formula; symmetry; system; experimental value; functional; remark; formation energy from the elements [eV atom⁻¹]
rhombohedral PtAuZn₂Ge₂; No. 160; -; -; PBEsol; -; -0.24
orthorhombic HfPtSi₂; No. 51; -; -; revPBE; doubtful: it includes the strain energy of another functional's geometry; -0.58
CsAuCuCl3; Ama2; -; -; PBE+D4; -; -0.87
rhombohedral ordered ZnS₀.₈Se₀.₂; No. 160; -; -; PET-MAD-S 1.6 (machine-learned potential); -; -0.99
SrSnF4; P4/nmm; -; -; LDA; doubtful: it includes the strain energy of another functional's geometry; -3.27
orthorhombic RbAu₂Br₃; No. 63; -; -; PBE+D3; doubtful: it includes the strain energy of another functional's geometry; -0.66
Ga3PAs2; P3m1; P3m1 order with 17% unlike pairs; -; PBE; -; -0.35
rhombohedral HfTa₂MoC₄; No. 160; -; -; PET-MAD-S 1.6 (machine-learned potential); -; -0.65
monoclinic ordered InP₀.₅As₀.₅; No. 5; -; -; MS2; doubtful: it includes the strain energy of another functional's geometry; -0.23
Mg3CdZn2O6; Cm; -; -; PBEsol; -; -1.99
orthorhombic TaTiSi₄; No. 38; -; -; LDA; doubtful: it includes the strain energy of another functional's geometry; -0.51
hexagonal SiSe₂; No. 180; -; SiSe2 (phase not stated): formation enthalpy = -177.6 kJ/mol (single crystal, 298.15 K, fluorine combustion calorimetry); SevenNet-l3i5 (machine-learned potential); -; -0.19
CdS; P63/mmc; -; CdS (P63mc): formation enthalpy = -144 kJ/mol (298 K); r2SCAN; -; -0.67
hexagonal RhPtCu₆; No. 187; -; -; PBEsol; doubtful: it includes the strain energy of another functional's geometry; 0.00
rhombohedral FeB₂N₃; No. 155; spins ferromagnetic; -; LDA; doubtful: it includes the strain energy of another functional's geometry; -0.70
rhombohedral Nb₃VWC₅; No. 160; -; -; PBEsol; -; -0.44